Relaxed structures from a DFT study of Re on Zn's site in MgZn3Se4 (P-43m)

They can include metastable forms and reference structures, such as a clean host or a free molecule. Learned potentials proposed many of the starting structures, and made any amorphous part.

A periodic cell (Mg6ReSe24Zn17, charge -3, net moment 2 μB), relaxed in HSE06:
48
Lattice="-5.7376 -5.7376 5.7376 -5.7376 5.7376 5.7376 -5.7376 0 -11.4751" pbc="T T T"
Zn -8.587 0.051 -8.538
Se -7.282 1.599 -7.186
Mg -5.792 0.099 -5.831
Zn -8.758 2.79 -5.653
Mg -11.43 -5.596 -5.633
Zn -8.698 -2.801 -5.608
Se -7.15 -1.387 -4.277
Se -10.175 -4.016 -4.082
Se -10.129 1.428 -4.138
Zn -8.557 0.02 -2.852
Zn -2.87 -0.03 -2.933
Zn -11.596 2.898 -2.777
Re -11.628 -2.36 -2.65
Zn -13.554 -0.854 -2.161
Se -4.286 -1.463 -1.51
Se -7.166 1.542 -1.475
Se -10.029 4.335 -1.484
Se -9.684 -1.455 -1.348
Se -13.055 1.623 -1.349
Mg -11.662 -0.326 -0.397
Mg -5.758 -0.001 -0.027
Zn -8.687 2.854 -0.023
Zn -8.438 -2.927 0.051
Se -10.122 1.373 1.319
Se -10.012 -4.255 1.437
Se -4.302 1.459 1.443
Se -7.205 4.26 1.394
Se -13.061 -1.44 1.472
Se -7.153 -1.433 1.527
Se -1.485 -1.402 1.458
Zn -5.638 -2.876 2.839
Zn -11.518 -2.789 2.786
Zn -14.431 0.133 2.799
Zn -8.647 0.077 2.804
Zn -11.455 2.835 2.783
Zn -5.739 2.895 2.869
Se -7.179 -4.335 4.176
Se -10.035 -1.446 4.177
Se -4.3 -1.404 4.301
Se -12.856 1.416 4.251
Se -7.234 1.505 4.253
Se -4.381 4.273 4.368
Zn -8.654 -2.963 5.574
Mg -11.362 0.034 5.775
Mg -5.807 -0.024 5.795
Zn -8.665 2.869 5.78
Se -7.406 -1.494 6.921
Se -9.936 1.453 7.259

A periodic cell (Mg6ReSe24Zn17, charge +5), relaxed in HSE06 with forces of up to 0.23 eV/Å left:
48
Lattice="-5.7376 -5.7376 5.7376 -5.7376 5.7376 5.7376 -5.7376 0 -11.4751" pbc="T T T"
Se -7.091 1.584 -7.303
Zn -8.36 -2.612 -5.979
Mg -5.582 -0.092 -5.62
Zn -8.844 3.124 -5.51
Se -10.032 1.439 -4.277
Se -12.913 4.218 -4.276
Se -10.134 -4.145 -4.158
Se -7.181 -1.491 -4.237
Se -12.866 -1.571 -4.145
Zn -8.354 0.237 -3.063
Re -11.481 -2.845 -2.863
Zn -2.868 -0.054 -2.868
Zn -11.47 2.851 -2.876
Zn -5.718 2.864 -2.785
Se -10.093 -1.57 -1.581
Se -7.19 -4.219 -1.497
Se -12.912 1.444 -1.472
Se -10.039 4.218 -1.463
Se -4.254 -1.455 -1.45
Se -7.198 1.487 -1.417
Mg -5.719 -0.004 -0.013
Zn -8.608 2.859 0.042
Mg -11.547 0.086 0.123
Zn -8.376 -3.1 0.259
Se -7.225 4.281 1.449
Se -10.028 -4.253 1.528
Se -12.91 -1.489 1.497
Se -7.192 -1.421 1.46
Se -9.973 1.443 1.47
Se -4.286 1.517 1.497
Zn -3.087 -0.226 2.584
Zn -5.757 -2.868 2.784
Zn -5.861 2.853 2.85
Zn -8.609 -0.024 2.869
Zn -11.354 2.856 2.884
Zn -14.122 -0.231 3.158
Se -7.185 -4.25 4.21
Se -4.303 -1.486 4.245
Se -4.305 4.249 4.236
Se -10.026 -1.42 4.278
Se -7.241 1.442 4.268
Zn -8.843 -3.101 5.475
Mg -5.674 0.081 5.618
Mg -5.896 5.647 5.621
Zn -8.607 2.861 5.692
Mg -11.498 -0.003 5.752
Se -10.019 1.49 7.153
Zn -8.866 0.24 8.803

A periodic cell (Mg6ReSe24Zn17, charge -2, net moment 3 μB), relaxed in HSE06 with forces of up to 0.15 eV/Å left:
48
Lattice="-5.7376 -5.7376 5.7376 -5.7376 5.7376 5.7376 -5.7376 0 -11.4751" pbc="T T T"
Zn -8.614 0.008 -8.575
Se -7.293 1.527 -7.195
Mg -5.796 0.063 -5.807
Mg -11.44 -5.632 -5.667
Zn -8.753 2.788 -5.685
Zn -8.711 -2.815 -5.624
Se -7.19 -1.405 -4.261
Se -10.118 1.432 -4.162
Se -10.14 -4.097 -4.119
Zn -2.869 -0.021 -2.923
Zn -8.575 0.037 -2.846
Zn -11.575 2.905 -2.812
Re -11.657 -2.403 -2.693
Zn -13.503 -0.784 -2.128
Se -4.287 -1.448 -1.501
Se -7.176 1.538 -1.478
Se -10.03 4.322 -1.48
Se -9.78 -1.447 -1.357
Se -13.035 1.615 -1.37
Mg -11.571 -0.123 -0.219
Zn -8.487 -2.922 0.043
Mg -5.762 0.002 -0.023
Zn -8.662 2.875 -0.016
Se -10.025 -4.268 1.434
Se -13.034 -1.451 1.439
Se -1.487 -1.416 1.444
Se -10.093 1.425 1.377
Se -4.303 1.455 1.444
Se -7.197 4.278 1.4
Se -7.175 -1.439 1.506
Zn -5.661 -2.893 2.812
Zn -11.506 -2.8 2.792
Zn -14.405 0.08 2.811
Zn -8.633 0.059 2.829
Zn -11.477 2.862 2.825
Zn -5.729 2.904 2.86
Se -7.186 -4.32 4.195
Se -10.041 -1.444 4.201
Se -12.895 1.425 4.248
Se -7.228 1.516 4.246
Se -4.313 -1.431 4.284
Se -4.341 4.281 4.343
Zn -8.665 -2.964 5.598
Mg -5.79 0.011 5.745
Mg -11.38 0.057 5.773
Zn -8.683 2.855 5.775
Se -7.355 -1.485 6.931
Se -9.93 1.436 7.265

A periodic cell (Mg6ReSe24Zn17, charge +4, net moment 1 μB), relaxed in HSE06 with forces of up to 0.17 eV/Å left:
48
Lattice="-5.7376 -5.7376 5.7376 -5.7376 5.7376 5.7376 -5.7376 0 -11.4751" pbc="T T T"
Se -7.123 1.521 -7.324
Zn -8.406 -2.665 -5.945
Mg -5.628 -0.043 -5.66
Zn -8.8 3.07 -5.546
Se -7.174 -1.491 -4.263
Se -10.037 1.428 -4.283
Se -12.91 4.232 -4.292
Se -12.868 -1.529 -4.151
Se -10.105 -4.209 -4.138
Zn -8.443 0.134 -3.014
Re -11.484 -2.855 -2.862
Zn -2.865 -0.045 -2.874
Zn -11.47 2.862 -2.877
Zn -5.741 2.862 -2.802
Se -10.085 -1.529 -1.591
Se -7.173 -4.234 -1.48
Se -4.253 -1.465 -1.459
Se -12.908 1.434 -1.467
Se -10.039 4.232 -1.453
Se -7.219 1.461 -1.444
Mg -0.111 -0.04 -0.084
Mg -5.724 -0.007 -0.028
Zn -8.602 2.854 0.03
Mg -11.531 0.038 0.101
Zn -8.405 -3.079 0.228
Se -7.217 4.272 1.449
Se -10.031 -4.26 1.524
Se -12.94 -1.469 1.51
Se -7.184 -1.429 1.457
Se -9.981 1.435 1.457
Se -4.295 1.503 1.471
Zn -2.985 -0.127 2.646
Zn -5.727 -2.872 2.788
Zn -8.604 -0.019 2.864
Zn -11.373 2.855 2.87
Zn -5.832 2.856 2.855
Zn -14.217 -0.134 3.091
Se -7.176 -4.256 4.203
Se -4.271 -1.468 4.222
Se -10.025 -1.431 4.269
Se -7.223 1.436 4.269
Se -4.305 4.251 4.257
Zn -8.805 -3.078 5.498
Mg -5.684 0.034 5.631
Zn -8.605 2.854 5.697
Mg -11.483 -0.01 5.757
Se -9.988 1.461 7.17
Zn -8.767 0.133 8.746

A periodic cell (Mg6ReSe24Zn17, charge +1, net moment 2 μB), relaxed in HSE06:
48
Lattice="-5.7376 -5.7376 5.7376 -5.7376 5.7376 5.7376 -5.7376 0 -11.4751" pbc="T T T"
Se -7.196 -1.444 -10.003
Se -7.309 1.547 -7.17
Zn -8.485 -2.795 -5.842
Mg -5.705 0.039 -5.762
Mg -11.471 -0.046 -5.717
Zn -8.711 2.941 -5.654
Se -9.876 -4.204 -4.329
Se -7.152 -1.445 -4.304
Se -10.038 1.444 -4.259
Se -12.925 -1.564 -4.183
Re -11.464 -3.033 -2.89
Zn -8.573 -0.002 -2.922
Zn -2.86 -0.018 -2.877
Zn -11.466 2.884 -2.878
Zn -5.723 2.851 -2.859
Zn -14.368 0.003 -2.832
Se -10.023 -1.569 -1.569
Se -7.151 -4.266 -1.476
Se -4.256 -1.481 -1.477
Se -12.897 1.445 -1.497
Se -7.218 1.45 -1.484
Se -10.002 4.293 -1.485
Zn -8.565 -2.916 0.001
Mg -11.47 -0.047 -0.035
Mg -5.741 -0.018 -0.028
Zn -8.605 2.866 -0.013
Se -7.206 -1.475 1.445
Se -9.996 1.425 1.423
Se -9.993 -4.268 1.464
Se -12.926 -1.473 1.469
Se -4.308 1.468 1.461
Se -7.204 4.255 1.461
Zn -5.737 -2.881 2.844
Zn -2.921 -0.011 2.822
Zn -11.425 2.855 2.831
Zn -14.268 -0.018 2.908
Zn -8.6 -0.014 2.862
Zn -5.771 2.852 2.888
Se -7.203 -4.264 4.258
Se -9.997 -1.474 4.278
Se -4.272 -1.467 4.257
Se -7.204 1.425 4.299
Se -4.311 4.29 4.286
Mg -5.758 -5.703 5.743
Zn -8.637 -2.915 5.718
Zn -8.592 2.869 5.734
Mg -11.46 -0.015 5.753
Se -9.983 1.456 7.205

A periodic cell (Mg6ReSe24Zn17, charge +1), relaxed in HSE06 with forces of up to 0.19 eV/Å left:
48
Lattice="-5.7376 -5.7376 5.7376 -5.7376 5.7376 5.7376 -5.7376 0 -11.4751" pbc="T T T"
Se -7.199 1.494 -7.23
Zn -8.556 -2.825 -5.783
Mg -5.693 -0.011 -5.743
Zn -8.641 2.911 -5.709
Se -10 -4.245 -4.262
Se -7.178 -1.469 -4.288
Se -10.006 1.455 -4.283
Se -12.924 -1.506 -4.24
Re -11.468 -2.881 -2.878
Zn -8.564 0.015 -2.921
Zn -2.861 -0.02 -2.877
Zn -11.467 2.871 -2.877
Zn -5.728 2.859 -2.866
Zn -14.372 0.017 -2.834
Se -7.172 -4.276 -1.481
Se -10.017 -1.506 -1.512
Se -4.26 -1.476 -1.474
Se -12.93 1.456 -1.471
Se -7.204 1.453 -1.481
Se -9.997 4.251 -1.473
Zn -8.562 -2.923 0.014
Mg -11.48 0.002 0.005
Mg -5.738 -0.017 -0.021
Mg -0.031 -0.01 -0.011
Zn -8.594 2.854 -0.005
Se -7.203 -1.477 1.45
Se -9.989 1.443 1.45
Se -10.001 -4.274 1.466
Se -12.935 -1.464 1.465
Se -4.286 1.461 1.465
Se -7.201 4.26 1.458
Zn -5.732 -2.878 2.848
Zn -2.891 -0.028 2.813
Zn -14.306 -0.026 2.909
Zn -8.599 -0.02 2.861
Zn -11.435 2.857 2.85
Zn -5.76 2.857 2.87
Se -7.196 -4.274 4.254
Se -9.997 -1.476 4.272
Se -4.264 -1.463 4.258
Se -7.207 1.443 4.27
Se -4.282 4.27 4.272
Zn -8.636 -2.923 5.705
Mg -11.463 -0.016 5.744
Mg -5.72 0.002 5.718
Zn -8.603 2.855 5.724
Se -9.994 1.455 7.201
Se -7.201 4.25 7.195

A periodic cell (Mg6ReSe24Zn17, net moment 3 μB), relaxed in HSE06 with forces of up to 0.15 eV/Å left:
48
Lattice="-5.7376 -5.7376 5.7376 -5.7376 5.7376 5.7376 -5.7376 0 -11.4751" pbc="T T T"
Se -7.195 -1.431 -9.99
Se -9.979 -1.463 -7.208
Se -7.27 1.566 -7.17
Zn -8.498 -2.853 -5.826
Mg -5.724 0.066 -5.79
Mg -11.474 -5.672 -5.699
Mg -11.49 -0.078 -5.713
Zn -8.7 2.878 -5.665
Se -9.925 -4.175 -4.324
Se -7.139 -1.458 -4.32
Se -10.037 1.401 -4.238
Re -11.467 -2.87 -2.881
Zn -8.579 -0.074 -2.874
Zn -2.859 -0.035 -2.876
Zn -11.469 2.868 -2.878
Zn -5.753 2.856 -2.901
Se -7.156 -4.273 -1.468
Se -4.261 -1.483 -1.462
Se -12.898 1.405 -1.514
Se -7.211 1.452 -1.495
Se -10.004 4.306 -1.501
Se -9.921 -1.578 -1.431
Mg -11.451 -0.077 -0.038
Mg -5.744 -0.011 -0.023
Zn -8.613 2.872 -0.038
Zn -8.513 -2.918 0.071
Se -10.007 1.443 1.416
Se -7.199 4.255 1.447
Se -9.991 -4.288 1.472
Se -12.958 -1.468 1.458
Se -7.161 -1.461 1.498
Se -4.303 1.464 1.451
Zn -14.318 0.049 2.846
Zn -11.442 2.858 2.838
Zn -5.705 -2.88 2.883
Zn -8.598 0.013 2.858
Zn -2.878 0.052 2.876
Zn -5.755 2.857 2.882
Se -7.202 -4.286 4.25
Se -10.037 -1.459 4.221
Se -7.193 1.441 4.304
Se -4.323 4.278 4.304
Zn -8.686 -2.918 5.646
Mg -11.455 -0.009 5.745
Zn -8.584 2.872 5.758
Se -7.285 -1.578 7.155
Se -9.986 1.452 7.215
Zn -8.622 -0.072 8.6

A periodic cell (Mg6ReSe24Zn17, net moment 5 μB), relaxed in HSE06:
48
Lattice="-5.7376 -5.7376 5.7376 -5.7376 5.7376 5.7376 -5.7376 0 -11.4751" pbc="T T T"
Se -10.012 -1.492 -7.184
Se -7.276 1.416 -7.175
Zn -8.551 -2.874 -5.764
Mg -5.715 0.004 -5.757
Zn -8.647 2.862 -5.728
Se -9.921 -4.322 -4.316
Se -7.175 -1.47 -4.285
Se -10.017 1.442 -4.265
Se -12.938 4.268 -4.265
Re -11.468 -2.871 -2.879
Zn -8.558 0.01 -2.889
Zn -2.861 -0.025 -2.877
Zn -11.467 2.859 -2.878
Se -7.176 -4.278 -1.474
Se -4.262 -1.479 -1.469
Se -12.919 1.444 -1.49
Se -7.174 1.476 -1.475
Se -9.999 4.269 -1.488
Se -9.912 -1.439 -1.433
Zn -8.553 -2.89 0.022
Mg -11.458 -0.014 -0.015
Mg -5.735 -0.013 -0.011
Mg -0.009 0.004 0.005
Zn -8.602 2.865 -0.021
Se -12.925 -1.493 1.431
Se -9.984 -4.282 1.457
Se -7.182 -1.469 1.482
Se -9.995 1.464 1.452
Se -4.284 1.459 1.457
Se -7.198 4.257 1.453
Zn -11.462 -2.879 2.837
Zn -5.735 -2.878 2.883
Zn -14.29 -0.031 2.867
Zn -8.599 0.002 2.86
Zn -2.907 -0.03 2.855
Zn -11.454 2.861 2.857
Zn -5.743 2.861 2.863
Se -10.018 -1.467 4.239
Se -7.213 -4.281 4.264
Se -7.202 1.464 4.268
Se -4.287 4.267 4.27
Zn -8.646 -2.89 5.697
Mg -11.464 -0.013 5.734
Mg -5.742 -0.015 5.738
Zn -8.595 2.865 5.74
Se -7.289 -1.439 7.155
Se -10.023 1.477 7.196
Zn -8.641 0.01 8.612

A periodic cell (Mg6ReSe24Zn17, charge +2, net moment 3 μB), relaxed in HSE06:
48
Lattice="-5.7376 -5.7376 5.7376 -5.7376 5.7376 5.7376 -5.7376 0 -11.4751" pbc="T T T"
Se -7.207 -1.47 -9.996
Se -7.29 1.558 -7.281
Se -10.02 -1.476 -7.186
Zn -8.483 -2.776 -5.814
Mg -5.681 0.052 -5.8
Mg -11.49 -0.039 -5.716
Zn -8.728 2.963 -5.67
Se -7.12 -1.435 -4.322
Se -10.031 1.441 -4.277
Se -9.919 -4.181 -4.197
Se -13.033 -1.552 -4.172
Zn -8.483 0.066 -2.984
Re -11.476 -2.873 -2.874
Zn -2.866 -0.022 -2.873
Zn -11.472 2.872 -2.873
Zn -5.725 2.86 -2.864
Se -9.921 -1.557 -1.572
Se -4.256 -1.476 -1.472
Se -12.916 1.443 -1.469
Se -7.205 1.469 -1.477
Se -10.001 4.268 -1.486
Mg -11.46 -0.04 -0.028
Mg -5.75 -0.026 -0.033
Zn -8.605 2.863 0
Zn -8.481 -2.987 0.071
Mg -0.053 0.052 0.054
Se -12.927 -1.479 1.444
Se -9.991 1.419 1.423
Se -10.002 -4.269 1.464
Se -7.199 -1.466 1.462
Se -4.343 1.467 1.477
Se -7.215 4.26 1.464
Zn -2.983 -0.07 2.767
Zn -11.398 2.862 2.827
Zn -5.746 -2.876 2.857
Zn -8.604 -0.014 2.865
Zn -5.81 2.861 2.9
Zn -14.223 -0.07 2.964
Se -7.206 -4.268 4.266
Se -10.013 -1.465 4.268
Se -7.218 1.42 4.305
Se -12.864 1.469 4.251
Se -4.355 4.303 4.313
Zn -8.728 -2.986 5.657
Zn -8.602 2.864 5.728
Mg -11.46 -0.024 5.764
Se -10.006 1.473 7.205
Zn -8.728 0.069 8.713

A periodic cell (Mg6ReSe24Zn17, charge +2, net moment 1 μB), relaxed in HSE06:
48
Lattice="-5.7376 -5.7376 5.7376 -5.7376 5.7376 5.7376 -5.7376 0 -11.4751" pbc="T T T"
Se -7.205 1.536 -7.272
Zn -8.544 -2.777 -5.809
Mg -5.677 -0.007 -5.738
Zn -8.667 2.96 -5.675
Se -7.179 -1.461 -4.291
Se -10.015 1.464 -4.291
Se -10.007 -4.198 -4.205
Se -12.949 -1.535 -4.194
Zn -8.529 0.065 -2.962
Re -11.476 -2.865 -2.871
Zn -2.867 -0.028 -2.873
Zn -11.473 2.87 -2.873
Zn -14.417 0.065 -2.785
Zn -5.728 2.86 -2.847
Se -7.175 -4.263 -1.487
Se -10.002 -1.535 -1.55
Se -4.263 -1.475 -1.469
Se -12.933 1.466 -1.455
Se -7.206 1.454 -1.472
Se -10.008 4.245 -1.466
Mg -11.492 0.008 0.019
Mg -5.734 -0.015 -0.018
Mg -0.057 -0.006 -0.006
Zn -8.593 2.852 0.004
Zn -8.527 -2.969 0.066
Se -7.205 -1.468 1.45
Se -9.988 1.436 1.448
Se -10.012 -4.272 1.48
Se -12.933 -1.459 1.479
Se -4.294 1.474 1.478
Se -7.209 4.261 1.461
Zn -5.742 -2.878 2.837
Zn -2.924 -0.059 2.768
Zn -11.42 2.861 2.847
Zn -8.604 -0.025 2.864
Zn -5.787 2.86 2.88
Zn -14.285 -0.057 2.962
Se -7.196 -4.273 4.249
Se -10.005 -1.467 4.28
Se -4.279 -1.458 4.252
Se -7.219 1.436 4.281
Se -4.296 4.277 4.283
Zn -8.68 -2.969 5.662
Mg -11.476 -0.014 5.749
Mg -5.72 0.007 5.713
Zn -8.615 2.852 5.723
Se -10.002 1.454 7.2
Se -7.201 4.245 7.195

A periodic cell (Mg6ReSe24Zn17, charge +4, net moment 1 μB), relaxed in DD-RSH-CAM with forces of up to 0.18 eV/Å left:
48
Lattice="-5.7376 -5.7376 5.7376 -5.7376 5.7376 5.7376 -5.7376 0 -11.4751" pbc="T T T"
Se -7.109 1.519 -7.317
Zn -8.416 -2.684 -5.932
Mg -5.628 -0.043 -5.659
Zn -8.791 3.051 -5.558
Se -7.167 -1.485 -4.271
Se -10.041 1.412 -4.288
Se -12.902 4.244 -4.29
Se -12.851 -1.532 -4.156
Se -10.118 -4.212 -4.146
Zn -8.449 0.123 -3.003
Re -11.484 -2.861 -2.863
Zn -2.866 -0.037 -2.874
Zn -11.471 2.856 -2.877
Zn -5.741 2.866 -2.799
Se -10.103 -1.533 -1.586
Se -7.161 -4.24 -1.477
Se -4.258 -1.454 -1.453
Se -12.904 1.42 -1.461
Se -10.047 4.244 -1.454
Se -7.215 1.455 -1.437
Mg -0.112 -0.041 -0.086
Mg -5.725 -0.006 -0.028
Zn -8.603 2.859 0.028
Mg -11.532 0.034 0.101
Zn -8.415 -3.068 0.211
Se -7.183 -1.423 1.445
Se -9.988 1.429 1.446
Se -7.212 4.282 1.443
Se -10.039 -4.258 1.514
Se -12.939 -1.467 1.5
Se -4.306 1.499 1.467
Zn -2.981 -0.114 2.656
Zn -5.726 -2.869 2.785
Zn -8.603 -0.015 2.863
Zn -11.372 2.858 2.868
Zn -5.833 2.857 2.858
Zn -14.22 -0.123 3.081
Se -7.168 -4.254 4.212
Se -4.272 -1.466 4.232
Se -10.026 -1.423 4.279
Se -7.217 1.429 4.281
Se -4.312 4.257 4.266
Zn -8.792 -3.066 5.514
Mg -5.683 0.029 5.631
Zn -8.605 2.858 5.699
Mg -11.481 -0.009 5.756
Se -9.991 1.453 7.164
Zn -8.761 0.122 8.736

A periodic cell (Mg6ReSe24Zn17, charge +3, net moment 2 μB), relaxed in DD-RSH-CAM with forces of up to 0.11 eV/Å left:
48
Lattice="-5.7376 -5.7376 5.7376 -5.7376 5.7376 5.7376 -5.7376 0 -11.4751" pbc="T T T"
Se -7.152 1.538 -7.271
Zn -8.508 -2.729 -5.84
Mg -5.652 -0.022 -5.701
Zn -8.707 3.006 -5.637
Se -7.17 -1.455 -4.281
Se -10.021 1.454 -4.293
Se -12.92 4.245 -4.285
Se -10.072 -4.191 -4.196
Se -12.891 -1.531 -4.201
Zn -8.488 0.108 -2.98
Re -11.482 -2.854 -2.863
Zn -2.869 -0.026 -2.869
Zn -11.475 2.864 -2.87
Zn -5.734 2.867 -2.813
Se -7.167 -4.255 -1.475
Se -10.065 -1.53 -1.534
Se -4.267 -1.46 -1.456
Se -10.032 4.246 -1.452
Se -12.932 1.458 -1.444
Se -7.211 1.454 -1.438
Mg -5.733 -0.014 -0.016
Mg -0.09 -0.02 -0.034
Zn -8.604 2.858 0.027
Zn -8.498 -3.009 0.122
Mg -11.525 0.036 0.059
Se -7.204 -1.446 1.441
Se -9.999 1.429 1.449
Se -10.035 -4.267 1.498
Se -12.934 -1.452 1.49
Se -4.309 1.482 1.473
Se -7.21 4.277 1.456
Zn -2.957 -0.092 2.709
Zn -5.741 -2.871 2.811
Zn -8.606 -0.017 2.868
Zn -11.404 2.863 2.861
Zn -5.808 2.864 2.874
Zn -14.258 -0.091 3.029
Se -7.179 -4.266 4.239
Se -4.283 -1.451 4.25
Se -10.011 -1.443 4.295
Se -7.213 1.429 4.287
Se -4.311 4.284 4.283
Zn -8.719 -3.009 5.611
Mg -5.693 0.035 5.681
Zn -8.608 2.859 5.708
Mg -11.483 -0.014 5.754
Se -10.002 1.454 7.174
Zn -8.727 0.109 8.719

A periodic cell (Mg6ReSe24Zn17, charge +2, net moment 1 μB), relaxed in DD-RSH-CAM with forces of up to 0.12 eV/Å left:
48
Lattice="-5.7376 -5.7376 5.7376 -5.7376 5.7376 5.7376 -5.7376 0 -11.4751" pbc="T T T"
Se -7.18 1.518 -7.262
Zn -8.552 -2.782 -5.805
Mg -5.678 -0.013 -5.722
Zn -8.658 2.956 -5.679
Se -7.18 -1.454 -4.292
Se -10.017 1.455 -4.299
Se -10.033 -4.214 -4.216
Se -12.917 -1.522 -4.219
Re -11.476 -2.862 -2.869
Zn -2.868 -0.025 -2.873
Zn -8.54 0.061 -2.945
Zn -11.472 2.863 -2.873
Zn -14.403 0.057 -2.803
Zn -5.736 2.863 -2.83
Se -7.174 -4.271 -1.468
Se -10.032 -1.521 -1.527
Se -4.271 -1.47 -1.465
Se -7.211 1.447 -1.452
Se -10.025 4.252 -1.456
Se -12.93 1.457 -1.448
Mg -11.508 0.013 0.033
Mg -5.734 -0.018 -0.018
Mg -0.055 -0.011 -0.022
Zn -8.604 2.857 0.016
Zn -8.548 -2.963 0.067
Se -7.206 -1.46 1.439
Se -10.005 1.43 1.447
Se -10.029 -4.275 1.484
Se -12.936 -1.452 1.484
Se -4.296 1.466 1.46
Se -7.202 4.267 1.459
Zn -5.736 -2.877 2.821
Zn -2.906 -0.053 2.762
Zn -8.605 -0.018 2.864
Zn -11.435 2.859 2.856
Zn -5.773 2.857 2.873
Zn -14.302 -0.049 2.967
Se -7.18 -4.275 4.246
Se -4.275 -1.453 4.246
Se -10.005 -1.458 4.291
Se -7.204 1.428 4.282
Se -4.294 4.284 4.284
Zn -8.663 -2.963 5.66
Mg -5.702 0.011 5.697
Zn -8.606 2.855 5.711
Mg -11.477 -0.017 5.75
Se -9.996 1.446 7.182
Se -7.183 4.251 7.184

A periodic cell (Mg6ReSe24Zn17, charge +1), relaxed in DD-RSH-CAM:
48
Lattice="-5.7376 -5.7376 5.7376 -5.7376 5.7376 5.7376 -5.7376 0 -11.4751" pbc="T T T"
Se -7.167 1.487 -7.236
Zn -8.575 -2.834 -5.771
Mg -5.694 -0.013 -5.736
Zn -8.623 2.904 -5.721
Se -10.033 -4.249 -4.254
Se -12.903 -1.503 -4.252
Se -7.177 -1.462 -4.295
Se -10.004 1.452 -4.294
Re -11.469 -2.873 -2.876
Zn -8.569 0.015 -2.914
Zn -2.862 -0.015 -2.878
Zn -11.468 2.861 -2.877
Zn -5.731 2.86 -2.856
Zn -14.364 0.013 -2.843
Se -7.173 -4.282 -1.472
Se -10.034 -1.502 -1.502
Se -4.268 -1.469 -1.468
Se -7.201 1.443 -1.466
Se -12.93 1.452 -1.46
Se -10.011 4.259 -1.466
Zn -8.572 -2.92 0.014
Mg -11.488 0.002 0.009
Mg -5.732 -0.015 -0.015
Mg -0.029 -0.013 -0.017
Zn -8.598 2.856 0
Se -7.198 -1.469 1.44
Se -10.002 1.436 1.445
Se -10.013 -4.278 1.464
Se -12.932 -1.459 1.465
Se -4.286 1.455 1.456
Se -7.194 4.267 1.453
Zn -5.728 -2.878 2.84
Zn -2.879 -0.024 2.814
Zn -14.319 -0.023 2.907
Zn -8.599 -0.018 2.86
Zn -11.445 2.858 2.854
Zn -5.752 2.858 2.867
Se -7.185 -4.279 4.256
Se -10.001 -1.467 4.283
Se -4.266 -1.459 4.258
Se -7.196 1.437 4.276
Se -4.284 4.276 4.278
Zn -8.626 -2.922 5.704
Mg -11.468 -0.016 5.739
Mg -5.711 0.003 5.712
Zn -8.602 2.855 5.72
Se -9.997 1.443 7.187
Se -7.188 4.258 7.188

A periodic cell (Mg6ReSe24Zn17, charge -1, net moment 4 μB), relaxed in DD-RSH-CAM:
48
Lattice="-5.7376 -5.7376 5.7376 -5.7376 5.7376 5.7376 -5.7376 0 -11.4751" pbc="T T T"
Se -7.277 1.475 -7.169
Mg -5.768 0.025 -5.77
Mg -11.465 -5.654 -5.7
Zn -8.711 -2.832 -5.657
Zn -8.728 2.808 -5.677
Se -7.205 -1.426 -4.271
Se -10.123 -4.166 -4.163
Se -10.103 1.411 -4.197
Zn -5.744 -2.858 -2.884
Zn -2.87 -0.032 -2.901
Zn -11.548 2.897 -2.85
Zn -8.571 0.032 -2.848
Re -11.714 -2.395 -2.747
Zn -13.63 -0.669 -2.203
Se -4.29 -1.453 -1.47
Se -7.179 1.512 -1.466
Se -10.037 4.305 -1.48
Se -12.98 1.576 -1.371
Se -9.858 -1.405 -1.328
Mg -11.52 -0.008 -0.055
Mg -5.757 0.001 -0.019
Zn -8.638 2.887 -0.018
Zn -8.523 -2.926 0.06
Se -13.009 -1.444 1.433
Se -1.474 -1.43 1.43
Se -10.039 1.464 1.436
Se -4.297 1.456 1.44
Se -7.191 4.299 1.396
Se -10.033 -4.283 1.453
Se -7.173 -1.447 1.484
Zn -5.657 -2.91 2.793
Zn -11.507 -2.819 2.81
Zn -14.387 0.059 2.843
Zn -5.74 2.906 2.828
Zn -8.606 0.033 2.854
Zn -2.878 -0.007 2.864
Se -7.184 -4.308 4.199
Se -10.06 -1.432 4.214
Se -7.222 1.53 4.238
Se -4.306 -1.438 4.271
Se -12.906 1.442 4.27
Se -4.342 4.264 4.341
Zn -8.691 -2.965 5.58
Mg -5.771 0.044 5.676
Mg -11.386 0.072 5.781
Zn -8.687 2.834 5.788
Se -7.384 -1.406 6.892
Se -9.909 1.39 7.288

A periodic cell (Mg6ReSe24Zn17, charge -2, net moment 3 μB), relaxed in DD-RSH-CAM with forces of up to 0.15 eV/Å left:
48
Lattice="-5.7376 -5.7376 5.7376 -5.7376 5.7376 5.7376 -5.7376 0 -11.4751" pbc="T T T"
Zn -8.61 0.012 -8.577
Se -7.28 1.519 -7.19
Mg -5.795 0.059 -5.807
Mg -11.442 -5.628 -5.666
Zn -8.75 2.791 -5.692
Zn -8.72 -2.812 -5.619
Se -7.184 -1.401 -4.266
Se -10.125 1.427 -4.171
Se -10.154 -4.103 -4.119
Zn -2.868 -0.022 -2.922
Zn -8.579 0.036 -2.846
Zn -11.577 2.908 -2.816
Re -11.653 -2.396 -2.696
Zn -13.526 -0.764 -2.143
Se -4.291 -1.446 -1.491
Se -7.17 1.532 -1.474
Se -10.033 4.325 -1.477
Se -13.034 1.617 -1.363
Se -9.778 -1.449 -1.346
Mg -11.567 -0.121 -0.225
Zn -8.482 -2.929 0.047
Mg -5.763 0 -0.023
Zn -8.664 2.871 -0.016
Se -10.031 -4.276 1.43
Se -13.029 -1.442 1.429
Se -1.483 -1.41 1.433
Se -10.1 1.417 1.372
Se -4.308 1.447 1.439
Se -7.191 4.283 1.391
Se -7.165 -1.436 1.506
Zn -5.654 -2.901 2.814
Zn -11.506 -2.799 2.79
Zn -14.407 0.084 2.811
Zn -8.633 0.06 2.829
Zn -11.477 2.86 2.825
Zn -5.728 2.906 2.856
Se -7.181 -4.324 4.2
Se -10.046 -1.439 4.208
Se -7.222 1.516 4.248
Se -4.319 -1.422 4.287
Se -12.886 1.414 4.254
Se -4.356 4.292 4.348
Zn -8.665 -2.962 5.602
Mg -5.796 0.014 5.74
Mg -11.375 0.057 5.778
Zn -8.683 2.847 5.781
Se -7.352 -1.473 6.93
Se -9.918 1.409 7.278
